DFT results

the gas-phase reaction Si(nPr)(OMe)3 → SiH(OMe)3 + propene was studied in PBE0-D3(BJ), where its magnitude of the imaginary vibrational frequency at the first-order saddle point equals 560 cm^-1, its breaking C-H bond length in the transition state equals 1.788 Å, its breaking Si-C bond length in the transition state equals 2.139 Å and its interatomic distance between silicon and hydrogen in the transition state, for the bond that forms equals 1.587 Å. the gas-phase reaction BMe2(NMe2) → BHMe2 + MeN=CH2 was studied in PBE0-D3(BJ), where its magnitude of the imaginary vibrational frequency at the first-order saddle point equals 277 cm^-1, its breaking C-H bond length in the transition state equals 2.034 Å, its breaking B-N bond length in the transition state equals 1.835 Å and its interatomic distance between boron and hydrogen in the transition state, for the bond that forms equals 1.244 Å. the gas-phase reaction NbMe5 + NH3 → NbMe4(NH2) + CH4 was studied in PBE0-D3(BJ), where its magnitude of the imaginary vibrational frequency at the first-order saddle point equals 1334 cm^-1, its breaking N-H bond length in the transition state equals 1.315 Å, its breaking Nb-C bond length in the transition state equals 2.471 Å, its interatomic distance between carbon and hydrogen in the transition state, for the bond that forms equals 1.377 Å and its interatomic distance between niobium and nitrogen in the transition state, for the bond that forms equals 2.173 Å. the gas-phase reaction Ta(NtBu)(NEtMe)3 → Ta(NtBu)H(NEtMe)2 + MeN=CHMe was studied in PBE0-D3(BJ), where its magnitude of the imaginary vibrational frequency at the first-order saddle point equals 158 cm^-1, its breaking C-H bond length in the transition state equals 1.903 Å, its breaking Ta-N bond length in the transition state equals 2.362 Å and its interatomic distance between tantalum and hydrogen in the transition state, for the bond that forms equals 1.853 Å. the gas-phase reaction Ti(NMe2)4 + H2S → Ti(NMe2)3(SH) + HNMe2 was studied in PBE0-D3(BJ), where its magnitude of the imaginary vibrational frequency at the first-order saddle point equals 780 cm^-1, its breaking S-H bond length in the transition state equals 1.600 Å, its breaking Ti-N bond length in the transition state equals 2.036 Å, its interatomic distance between nitrogen and hydrogen in the transition state, for the bond that forms equals 1.346 Å and its interatomic distance between titanium and sulfur in the transition state, for the bond that forms equals 3.824 Å. Within PBE0-D3(BJ), the gas-phase reaction Ti(C5Me5)(OiPr)3 → Ti(C5Me5)(OH)(OiPr)2 + propene is found to have a magnitude of the imaginary vibrational frequency at the first-order saddle point of 1610 cm^-1, a breaking C-H bond length in the transition state of 1.286 Å, a breaking O-C bond length in the transition state of 2.089 Å and an interatomic distance between oxygen and hydrogen in the transition state, for the bond that forms of 1.374 Å. the gas-phase reaction Ir(EtCp)(cod) + NH3 → Ir(NH2)(cod) + EtCpH (cod: 1,5-cyclooctadiene) was studied in ωB97M-V, where its magnitude of the imaginary vibrational frequency at the first-order saddle point equals 852 cm^-1, its breaking N-H bond length in the transition state equals 1.511 Å, its breaking Ir-C bond length in the transition state equals 3.215 Å, its interatomic distance between carbon and hydrogen in the transition state, for the bond that forms equals 1.240 Å and its interatomic distance between iridium and nitrogen in the transition state, for the bond that forms equals 2.059 Å. Within PBE0-D3(BJ), the gas-phase reaction GeMe3(StBu) → GeMe3(SH) + Me2C=CH2 is found to have a magnitude of the imaginary vibrational frequency at the first-order saddle point of 1186 cm^-1, a breaking C-H bond length in the transition state of 1.215 Å, a breaking S-C bond length in the transition state of 2.851 Å and an interatomic distance between sulfur and hydrogen in the transition state, for the bond that forms of 1.936 Å. the gas-phase reaction SnCl3(O2CH) → SnHCl3 + CO2 was studied in PBE0-D3(BJ), where its magnitude of the imaginary vibrational frequency at the first-order saddle point equals 543 cm^-1, its breaking C-H bond length in the transition state equals 1.409 Å, its breaking Sn-O bond length in the transition state equals 2.255 Å and its interatomic distance between tin and hydrogen in the transition state, for the bond that forms equals 1.910 Å. Within PBE0-D3(BJ), the gas-phase reaction PEt3 + H2O → PEt2(OH) + C2H6 is found to have a magnitude of the imaginary vibrational frequency at the first-order saddle point of 1277 cm^-1, a breaking O-H bond length in the transition state of 1.348 Å, a breaking P-C bond length in the transition state of 2.419 Å, an interatomic distance between carbon and hydrogen in the transition state, for the bond that forms of 1.279 Å and an interatomic distance between phosphorus and oxygen in the transition state, for the bond that forms of 2.106 Å. Within PBE0-D3(BJ), the gas-phase reaction Hf(NiPr2)(OMe)3 → HfH(OMe)3 + iPrN=CMe2 is found to have a magnitude of the imaginary vibrational frequency at the first-order saddle point of 254 cm^-1, a breaking C-H bond length in the transition state of 1.994 Å, a breaking Hf-N bond length in the transition state of 2.317 Å and an interatomic distance between hafnium and hydrogen in the transition state, for the bond that forms of 1.975 Å. the gas-phase reaction AsH2(NiPr2) → AsH + HNiPr2 was studied in PBE0-D3(BJ), where its magnitude of the imaginary vibrational frequency at the first-order saddle point equals 1492 cm^-1, its breaking As-H bond length in the transition state equals 1.633 Å, its breaking As-N bond length in the transition state equals 2.028 Å and its interatomic distance between nitrogen and hydrogen in the transition state, for the bond that forms equals 1.410 Å. the gas-phase reaction BiH2(NHMe) → BiH + MeNH2 was studied in PBE0-D3(BJ), where its magnitude of the imaginary vibrational frequency at the first-order saddle point equals 1456 cm^-1, its breaking Bi-H bond length in the transition state equals 1.865 Å, its breaking Bi-N bond length in the transition state equals 2.292 Å and its interatomic distance between nitrogen and hydrogen in the transition state, for the bond that forms equals 1.537 Å. Within PBE0-D3(BJ), the gas-phase reaction W(NtBu)2(NMe2)2 + HF → W(NtBu)2F(NMe2) + HNMe2 is found to have a magnitude of the imaginary vibrational frequency at the first-order saddle point of 328 cm^-1, a breaking F-H bond length in the transition state of 1.134 Å, a breaking W-N bond length in the transition state of 2.105 Å, an interatomic distance between nitrogen and hydrogen in the transition state, for the bond that forms of 1.271 Å and an interatomic distance between tungsten and fluorine in the transition state, for the bond that forms of 2.652 Å. Within PBE0-D3(BJ), the gas-phase reaction GaH2(NH2) → GaH + NH3 is found to have a magnitude of the imaginary vibrational frequency at the first-order saddle point of 1459 cm^-1, a breaking Ga-H bond length in the transition state of 1.641 Å, a breaking Ga-N bond length in the transition state of 2.005 Å and an interatomic distance between nitrogen and hydrogen in the transition state, for the bond that forms of 1.503 Å. the gas-phase reaction SiMe3Cl + H2O → SiMe2Cl(OH) + CH4 was studied in PBE0-D3(BJ), where its magnitude of the imaginary vibrational frequency at the first-order saddle point equals 1100 cm^-1, its breaking O-H bond length in the transition state equals 1.297 Å, its breaking Si-C bond length in the transition state equals 2.190 Å, its interatomic distance between carbon and hydrogen in the transition state, for the bond that forms equals 1.301 Å and its interatomic distance between silicon and oxygen in the transition state, for the bond that forms equals 1.897 Å.